Simulation summary

Crystal; Space group; Case; Method; Remark; Result
ScTiN; P-6m2, #187; -; TPSS; doubtful: the average over energy may be far from the value at the Fermi level itself, and can even change the other way; DOS within ~0.2 eV of EF 0.493 states/eV per atom
Ti4GaB2S; P-6m2, #187; -; r2SCAN+rVV10; -; DOS within ~0.2 eV of EF 0.455 states/eV per atom
TiLi2; P6/mmm, #191; -; DFT-HSE06; -; "DOS within ~0.2 eV of EF 0.482 states/eV per atom; avg. Fermi velocity vF 4.893 10⁵ m/s; arithmetic mean of the Voigt and Reuss shear moduli 19.76 GPa; VRH Young's modulus 50.52 GPa; elastic stiffness c11 70.75 GPa; elastic stiffness c12 17.07 GPa"
FeBi2; Pnnm, #58; -; r2SCAN+rVV10; -; "DOS within ~0.2 eV of EF 0.490 states/eV per atom; spin polarisation of the electronic states near the Fermi level -5.82 %; highest spin magnetic moment among all atomic sites 2.521 μ_B"
Sc4Zn3Si; R-3m, #166; -; optPBE-vdW; -; DOS within ~0.2 eV of EF 0.721 states/eV per atom
Ga5N4As; I-4m2, #119; at the lattice parameters of Al5N4As; DFT (LDA); -; DOS within ~0.2 eV of EF 0.077 states/eV per atom
epsilon-Fe; -; under +0.75% shear between [0001] and [1-100]; DFT-r2SCAN; -; "DOS within ~0.2 eV of EF 1.147 states/eV per atom; avg. Fermi velocity vF 3.829 10⁵ m/s; E_strained − E_unstrained 0.314 meV atom⁻¹; τ 1.370 GPa"
Hf2RhNi; P4/mmm, #123; -; HISS; -; DOS within ~0.2 eV of EF 0.711 states/eV per atom
Cu3PSe4; P-43m, #215; -0.5% (001) biaxial strain; DFT-PBEsol; -; "DOS within ~0.2 eV of EF 0.327 states/eV per atom; E_strained − E_unstrained 0.205 meV atom⁻¹; half-trace of the in-plane stress tensor (compression negative) -0.350 GPa"
Y2La2O; P4/mmm; -; BEEF-vdW; -; DOS within ~0.2 eV of EF 1.373 states/eV per atom
SrIrCuZn; R3m, #160; under uniaxial strain of -1.5% in the [1-100] direction, other dimensions fixed; PBEsol+SOC; -; "DOS within ~0.2 eV of EF 0.444 states/eV per atom; avg. Fermi velocity vF 4.433 10⁵ m/s"
InGa3AsSb3; Cm, #8; 1.5 GPa; DFT-r2SCAN; -; DOS within ~0.2 eV of EF 0.363 states/eV per atom
CaPdAl6; P4/mmm, #123; -; DFT-r2SCAN; -; DOS within ~0.2 eV of EF 0.278 states/eV per atom
TiIrPt2; P4/mmm, #123; -; rMS-RPBEl; -; "DOS within ~0.2 eV of EF 0.538 states/eV per atom; avg. Fermi velocity vF 4.220 10⁵ m/s"
MoNi2Si2; P4/mbm, #127; -; SOGGA11; -; DOS within ~0.2 eV of EF 0.208 states/eV per atom
Pd5Sn; C2, #5; at the lattice parameters of Ag5Sn; AM05; -; DOS within ~0.2 eV of EF 0.777 states/eV per atom
Zr3ZnN; Pm-3m, #221; -; HISS+SOC; -; DOS within ~0.2 eV of EF 0.352 states/eV per atom
ZnTaPt2; Pmm2; -; DFT-PBEsol; -; "DOS within ~0.2 eV of EF 0.549 states/eV per atom; avg. Fermi velocity vF 4.738 10⁵ m/s; arithmetic mean of the Voigt and Reuss shear moduli 71.03 GPa; VRH Young's modulus 192.9 GPa; free-carrier plasma energy averaged over all directions 5.083 eV; ρ × λ (directional average) 10.49 10⁻¹⁶ Ω m²"
ZrInSeS; R3m; -; DFT-HSE06; -; "DOS within ~0.2 eV of EF 0.423 states/eV per atom; avg. Fermi velocity vF 5.155 10⁵ m/s"
Ca3Cd2As4; C2/m, #12; -; DFT (LDA); -; DOS within ~0.2 eV of EF 0.135 states/eV per atom
Ta2Nb3Mn; R-3m, #166; -; AM05; -; DOS within ~0.2 eV of EF 0.543 states/eV per atom
V2TiS5Te; P3m1, #156; -; SOGGA; -; "DOS within ~0.2 eV of EF 0.578 states/eV per atom; spin polarisation of the electronic states near the Fermi level -28.92 %; highest spin magnetic moment among all atomic sites 0.691 μ_B"
Hf3Zn2Ga; P4/mmm, #123; -; DFT-HSE06; -; DOS within ~0.2 eV of EF 0.459 states/eV per atom
Ta3Zr3CN2; P3m1, #156; -; DFT-HSE06; -; DOS within ~0.2 eV of EF 0.297 states/eV per atom
PtB; P4/nmm, #129; -; TM; -; DOS within ~0.2 eV of EF 0.347 states/eV per atom
Fe5Ni; P4/mmm, #123; -3% strain applied along the [001] axis; SCAN+rVV10; not the ground state; "DOS within ~0.2 eV of EF 0.758 states/eV per atom; spin polarisation of the electronic states near the Fermi level -63.84 %; highest spin magnetic moment among all atomic sites 2.819 μ_B"
BaTl2As2; R-3m, #166; -; DFT (LDA); -; DOS within ~0.2 eV of EF 0.057 states/eV per atom
Co8N; Fm-3m, #225; under +4.5% shear between [001] and [110]; DFT-HSE06; doubtful: the cells may be in different spin or electronic states, so their differences needn't come from the stated change; "DOS within ~0.2 eV of EF 0.159 states/eV per atom; spin polarisation of the electronic states near the Fermi level 36.01 %; highest spin magnetic moment among all atomic sites 2.147 μ_B; E_strained − E_unstrained -52.50 meV atom⁻¹; τ 5.438 GPa"
ScRuNiZn; Pmmm, #47; -; DFT (LDA); -; "DOS within ~0.2 eV of EF 0.485 states/eV per atom; avg. Fermi velocity vF 4.199 10⁵ m/s"
Fe4Ag5; I4/mmm, #139; -; DFT-HSE06; doubtful: it relaxed to a cell whose proportions differ from the given one's by over 8%; "DOS within ~0.2 eV of EF 0.381 states/eV per atom; spin polarisation of the electronic states near the Fermi level -33.97 %; highest spin magnetic moment among all atomic sites 3.305 μ_B"
SrCa2Ga3; P4/mmm, #123; -; DFT-PBEsol; doubtful; DOS within ~0.2 eV of EF 0.566 states/eV per atom
Ir5CuAl4; P4/mmm, #123; at the lattice parameters of Ni5CuAl4; N12; -; DOS within ~0.2 eV of EF 0.214 states/eV per atom